| Compound | Space group | Case | Method | Remark | Result |
|---|---|---|---|---|---|
| alpha-quartz GeO2 | No. 152 | V_O-H_i, charge -1, C2 symmetry, atom: the defect's H, with 1 O as neighbours | r2SCAN | the structure may be metastable in r2SCAN | Einstein frequency along the stiffest axis (all other atoms fixed) 3576 1/cm; Einstein wavenumber along the intermediate principal axis (all other atoms fixed) 1065 1/cm; Einstein-oscillator wavenumber ν̃_E for one atom vibrating along its axis of smallest force constant in an otherwise rigid lattice 401 1/cm |
| diamond cubic Si | Fd-3m | B on Si's site next to interstitial Cr, charge +1, Cs but nearly C3v symmetry, atom: the defect's B, with 4 Si and 1 Cr as neighbours | r2SCAN | a nearby empty level may soften the modes too much | Einstein frequency along the stiffest axis (all other atoms fixed) 619 1/cm; Einstein wavenumber along the intermediate principal axis (all other atoms fixed) 472 1/cm; Einstein-oscillator wavenumber ν̃_E for one atom vibrating along its axis of smallest force constant in an otherwise rigid lattice 446 1/cm |
| α-Ge | - | point defect F_i, at the measured lattice, charge -1, Td symmetry, atom: the defect's F, with 10 Ge as neighbours | PBEsol | the cell may be too small; may depend on the cell's size and k-points | Einstein frequency along the stiffest axis (all other atoms fixed) 196 1/cm |
| wurtzite GaN | - | Be_Ga-F_i, charge 0, C1 symmetry, atom: the defect's F, with 1 N and 1 Be as neighbours | r2SCAN | - | Einstein frequency along the stiffest axis (all other atoms fixed) 585 1/cm; Einstein wavenumber along the intermediate principal axis (all other atoms fixed) 299 1/cm; Einstein-oscillator wavenumber ν̃_E for one atom vibrating along its axis of smallest force constant in an otherwise rigid lattice 194 1/cm |